Calculated properties

Compound & Symmetry & Case & Functional & Remark & Result & experiment \\
\hline
the gas-phase dissociation AlHMeCl⁺ → AlMeCl⁺ + H & - & - & ωB97M-V//ωB97X-D3(BJ) & not checked against measurements & ΔE_diss(0 K) 0.60 eV & - \\
the gas-phase reaction MoOCl4 + SiF(OSiH3)3 → Mo(OSi(OSiH3)3)Cl4F & - & second reactant: a molecular model of a fluoride; surface modeled: silica & PW6B95-D3(BJ)//ωB97X-D3(BJ) & not checked against measurements & 298 K activation enthalpy for the singlet channel measured from the separated-reactant asymptote 108.8 kJ/mol & - \\
decomposition of surface-bound H2 to 2 surface-bound hydrogen atoms on Mo(110) already carrying 8.9 Cl per nm² & - & slab cell with a surface area of 1.12 nm² & RPBE//rev-vdW-DF2 & it binds differently on the clean surface & TS energy shift, covered minus clean surface, gas-referenced 1.01 eV & - \\
the gas-phase ion-pair formation e⁻ + Si(nBu)Cl2 → SiCl2⁻ + nBu⁺ (rearranged) + e⁻ & - & - & B2GP-PLYP-D3(BJ)//ωB97X-D3(BJ) & not checked against measurements & thermodynamic threshold energy at 0 K 7.83 eV & - \\
an isolated pair of neutral Cl and W atoms & - & lowest electronic state found, relative to the separate atoms & scalar-relativistic CCSD(T) & not checked against measurements; lacks spin-orbit coupling, which matters here & interaction energy at a separation of 1 Å 131.6 eV; interaction energy at a separation of 1.1 Å 84.22 eV; interaction energy at a separation of 1.2 Å 53.44 eV; interaction energy at a separation of 1.3 Å 33.41 eV; interaction energy at a separation of 1.4 Å 20.35 eV; interaction energy at a separation of 1.5 Å 11.55 eV & - \\
Cu & Fm-3m & cleavage through a sheet of W on Cu sites in the (111) plane, 4.52 W per nm² or 1 per 4 primitive cells of the plane, neutral cell, cut between atomic planes 2.06 Å apart & r²SCAN & this method missed its lab check & change in relaxed work of separation per W atom (bulk-to-surface segregation energy, negative if embrittling) 0.34 eV; relaxed (W_sep − W_sep,pure)/W_sep,pure 7.7 % & - \\
amorphous InGaZnO4 with an areal OH density of 6.9 groups/nm² & - & reaction O-SiH2(NHtBu)* + H2O → O-SiH2(OH)* + tBuNH2 (co-reactant's ligand exchange; following O-H* + SiH2(NHtBu)2 → O-SiH2(NHtBu)* + tBuNH2; the grafted Si is bonded to one O of the surface), in-plane supercell area 1.16 nm² & HSE06-D3(BJ)//r2SCAN+rVV10 & r2SCAN+rVV10 missed its lab check on barriers; one patch of a glass that a learned potential made & forward reaction barrier from the adsorbed state 0.53 eV; energy of the transition state above the separated reactants -0.10 eV; activation energy of the reverse reaction starting from the adsorbed products 0.74 eV; overall energy barrier including desorption (largest rise from any state to a later one) 0.60 eV & - \\
CrB-type VB & - & - & RPBE//rev-vdW-DF2 & not checked against measurements & E_form -0.8 eV/atom & formation enthalpy -138.49 kJ/mol, or -0.71768 eV/atom (298 K) \\
amorphous InGaZnO_x (In/Ga/Zn molar ratio 2/3/1) & - & 11 O atoms (those within 4 Å of the defect) at an O vacancy (charge 0; the missing O was bonded to 1 In, 1 Ga and 1 Zn; nearest metals Ga at 1.4 Å, Zn at 2.0 Å, In at 2.0 Å, In at 3.3 Å and Zn at 3.4 Å) & r²SCAN & not checked against measurements; a learned potential made the glass & mean initial-state O 1s core-level shift (CLS) in binding energy vs. the same atoms without the defect 0.01 eV & - \\
P on As's site in free-standing monolayer arsenene (buckled honeycomb) & - & - & dielectric-dependent range-separated hybrid r2SCAN & - & most stable charge state for E_F at midgap 0.00 e; sole thermodynamically stable charge 0.00 e & - \\
cubic Laves phase Al2Y & - & - & r2SCAN+SOC + Boltzmann transport & the same calculation in r2SCAN missed its lab check & electron mean free path λ at 295 K, from the ρλ product and the phonon-limited resistivity 6.20 nm; current-weighted mean electron scattering length λ_mfp at 295 K 7.67 nm & - \\
interstitial C at the coincidence interface of B20 CoSi(001) with Ti(0001) & - & interfacial solute density of one atom per 1.15 nm², 6:15 surface cells in coincidence at 0°, titanium layer strained by 3.4% and -0.5% & r²SCAN & not checked against measurements; an idealized interface, with no sites tried inside the Ti; the partner has distorted; the host has moments that may be an artifact; the interface was relaxed in a higher electronic state; a lower, rearranged form isn't counted; the conductor would break within itself first & free-surface segregation energy from an interstitial site in bulk CoSi (negative if bound) (solute on the Ti fracture surface) -5.50 eV & - \\
removal of one chlorine atom from an isolated WCl5(AsH3) molecule to leave WCl4(AsH3) & - & - & r2SCAN-D4//ωB97X-D3(BJ) & not checked against measurements & bond dissociation energy at 0 K 2.83 eV & - \\
a-Ta2O5 slab with 4.7 surface OH per nm² & - & tetrakis(dimethylamido)hafnium adsorbed on a full inhibitor layer of butylphosphonic acid (bound by BuPO3H2 + OH* → PC4H10O3* + H2O; 4.7 per nm²), supercell area 1.27 nm², p_gas = 10 Pa & transition-state theory on HSE06-D3(BJ)//r2SCAN+rVV10 & not checked against measurements; one patch of a glass that a learned potential made; the slab has a lower form; with estimated vibrations & log10 θ_mol,eq (fractional, non-reactive) at 250 °C -9.2 & - \\
first transition state along the NH3-mediated Si–N hydrolysis pathway of an aqueous Si(NHSiH3)3-NH2 cluster representing Si3N4 & - & 3 further explicit waters, etchant at 1 mol/L, associative path; at this point: Si-O forms and H transfer & ωB97M-V/SMD//B3LYP-D4 & - & Wiberg bond index of the Si–N bond to the leaving group 0.74; IAO-derived charge of the silicon center 1.68 e; net atomic charge of the leaving N from IAO population analysis -0.98 e; Wiberg index of the developing Si···O bond 0.32 & - \\
Ti3AlC(001)/monoclinic HfO2(001)/Ti3AlC(001) & - & Al atom (bonded to 12 Ti at 2.82 to 3.06 Å; 4.1 Å into the electrode from the electrode's outer plane) in a stack & r2SCAN ΔSCF & atoms' shifts narrowly missed their lab check; one small model of the interface; the stack's own moments are left out & Fermi-level-referenced Al 2p binding energy (calibrated with one measured line) 72.14 eV & - \\
MoOI4* → MoI4* + O* on the Si-terminated tetragonal MoSi2(112) surface & - & - & harmonic transition-state theory on r2SCAN+rVV10//rev-vdW-DF2 & the same calculation in rev-vdW-DF2 missed its lab check on barriers; the surface itself rearranges; an earlier saddle may be higher & log10 of the forward rate constant in s⁻¹ at 200 °C 8.7; log10 of the forward rate constant in s⁻¹ at 300 °C 9.3; log10 of the forward rate constant in s⁻¹ at 400 °C 9.7 & - \\
single Co adatom on the Co_0.75Bi_0.25 surface alloy on Co(0001) (alloyed in the top layer only) & - & - & transition-state theory on RPBE & not checked against measurements; the adatom is metastable, as it's lower once it enters or rearranges the surface; the added element's arrangement is assumed; the prefactor is assumed, and may be tenfold off & surface exchange rate per path for the adatom at 25 °C 1200 s⁻¹; surface exchange rate per path for the adatom at 100 °C 88000 s⁻¹; surface exchange rate per path for the adatom at 250 °C 1.2e+07 s⁻¹; surface exchange rate per path for the adatom at 400 °C 1.8e+08 s⁻¹ & - \\
reaction RhO(hfac)* → Rh(hfac)* + O* on Rh(211) & - & hfac: hexafluoroacetylacetonate & harmonic transition-state theory on RPBE//rev-vdW-DF2 & the barrier may be far too high, as the path may not begin at the reactant's lowest pose; no saddle was found on the path & log10 of the forward rate constant in s⁻¹ at 200 °C 9.2; log10 of the forward rate constant in s⁻¹ at 300 °C 10.0; log10 of the forward rate constant in s⁻¹ at 400 °C 10.7; base-10 logarithm of the per-site reverse rate constant in s⁻¹ at 300 °C and unit coverages 6.5 & - \\
rock-salt YBi & - & relaxed using the r2SCAN functional & GGA-PBEsol & without dispersion, so weakly bound layers or chains may lie too far apart & ρ₀λ figure of merit in the constant-mean-free-path approximation 56.7 ×10⁻¹⁶ Ω m² & - \\
GaAs & F-43m & Sn_Ga at the ISF on the (111) plane, q = +1 & PBEsol on rescaled r2SCAN geometries (VASP) & not checked against measurements; uncertain by about 0.005 eV from the potential step across the fault & dopant segregation energy at the site closest to the fault plane, taken from the side of the polar fault with the lower dopant energy, negative values meaning segregation is favored -0.035 eV & - \\
subsurface N migration toward the (110) surface of Ta & - & N areal density 1.6 nm⁻², from the energetically preferred site 2.15–4.3 Å below the surface to that in the top 2.15 Å & r2SCAN+rVV10 + harmonic transition-state theory on rescaled rev-vdW-DF2 geometries and vibrations & - & log₁₀ rate constant (s⁻¹) at 200 °C -8.7; log₁₀ rate constant (s⁻¹) at 300 °C -4.9; log₁₀ rate constant (s⁻¹) at 400 °C -2.2 & - \\
SrNi2P2 & I4/mmm & r2SCAN structure & r²SCAN & - & a-axis ρ₀λ figure of merit in the constant-mean-free-path approximation 8.30 ×10⁻¹⁶ Ω m²; (ρ₀λ)_c, constant mean free path 25.3 ×10⁻¹⁶ Ω m²; ρλ (constant λ, from direction-averaged σ) 10.7 ×10⁻¹⁶ Ω m² & - \\
gas-phase silyl group transfer between MoO2F2 and SiH2Cl2 producing MoO2(SiHCl2)F and HF & - & - & transition-state theory with Eckart tunneling on r2SCAN-D4//ωB97X-D3(BJ) & not checked against measurements & log10 of the bimolecular rate constant in cm³/(molecule·s) at 100 °C (high-pressure limit) -36.7; log10 of the bimolecular rate constant in cm³/(molecule·s) at 200 °C (high-pressure limit) -32.0; log10 of the bimolecular rate constant in cm³/(molecule·s) at 300 °C (high-pressure limit) -28.8; log10 of the bimolecular rate constant in cm³/(molecule·s) at 400 °C (high-pressure limit) -26.6 & - \\
Br atom transfer from adsorbed TaBr3 to the Al-terminated Al3Ta(110) surface, leaving TaBr2* & - & - & harmonic transition-state theory on rev-vdW-DF2 & this method missed its lab check on barriers & log10 of the forward rate constant in s⁻¹ at 200 °C 9.5; log10 of the forward rate constant in s⁻¹ at 300 °C 10.0; log10 of the forward rate constant in s⁻¹ at 400 °C 10.4; base-10 logarithm of the per-site reverse rate constant in s⁻¹ at 300 °C and unit coverages 8.9 & - \\
amorphous SiO2 with 4.1 OH per nm² & - & HfCl4 adsorbed on a full inhibitor layer of (dimethylamino)trimethylsilane (bound by SiMe3(NMe2) + H* → SiC3H9* + C2H7N; 2.8 per nm²), less one molecule per cell,, 1.45 nm² cell & transition-state theory on optB88-vdW//r2SCAN+rVV10 & not checked against measurements; one patch of a glass that a learned potential made; the slab has a lower form; with estimated vibrations & E_a(molecular desorption, 250 °C) in the Arrhenius rate law 0.97 eV; lg(k_des/s⁻¹), molecular desorption, T = 150 °C 5.9; lg(k_des/s⁻¹), molecular desorption, T = 250 °C 8.1; lg(k_des/s⁻¹), molecular desorption, T = 350 °C 9.6 & - \\
Nb & Im-3m & slip by 1/2[1-11] on (110), under 3% compressive strain along the plane's normal, counting the work against that constant stress & r²SCAN & not checked against measurements & γ_us (normal relaxation only) 772 mJ/m²; position of the unstable stacking fault as a fraction of the slip vector (normal relaxation only) 0.5; maximum restoring stress, relaxation along the plane normal only 9.11 GPa & - \\
dissociative electron ionisation of an isolated SbOBr2 molecule giving neutral SbOBr, Br⁺ and 2 outgoing electrons & - & - & B2GP-PLYP-D3(BJ)//ωB97X-D3(BJ) & not checked against measurements & thermodynamic threshold energy at 0 K 12.64 eV & - \\
CH3CH(CH3)CH(CH3)CH3 adsorbed at the Ru/Si-terminated (110) face of CsCl-type RuSi & - & - & detailed balance with unit sticking on r2SCAN+rVV10//rev-vdW-DF2 & the same calculation in rev-vdW-DF2 missed its lab check on binding energies & log10 k_des(200 °C) in s⁻¹ 9.2; log10 k_des(300 °C) in s⁻¹ 10.4; log10 k_des(400 °C) in s⁻¹ 11.2 & - \\
ZrO2 on Si(001) with an interfacial SiO2 layer & - & mean line of the regular Si atoms inside the amorphous SiO2 on the channel's upper face in a stack & HSE06 ΔSCF & one small model of the interface; includes this model's interface dipole & XPS binding energy of Si 2p with respect to the silicon valence band edge, calibrated to a single experimental line 102.83 eV & - \\
clean W(110) & - & reaction BuPO3H2 → O2P(OH)Bu* + H* (by O-H scission; BuPO3H2 = butylphosphonic acid), in-plane cell area 1.13 nm² & r2SCAN+rVV10 & - & O–H separation at the saddle point for the bond that breaks 1.14 Å; lower bound on the magnitude of the imaginary vibrational frequency at the transition state 727 cm⁻¹; zero-point energy of the transition state less that of the separated reactants -0.16 eV & - \\
Si2N2O & Cmc21 & C–C defect pair (C(N)–C(N)), charge +1, spin 1/2, about C1 symmetry, nucleus: O with 2 Si at 1.59 to 1.63 Å, 2.77 Å from the atom with the most spin & HSE & this charge is never the stable one & ¹⁷O A-tensor eigenvalue of smallest magnitude -22.1 MHz; intermediate-magnitude principal value of the ¹⁷O hyperfine tensor -22.8 MHz; principal component of A(¹⁷O) with the largest absolute value -34.0 MHz; core contribution to the ¹⁷O Fermi contact term 2.63 MHz & - \\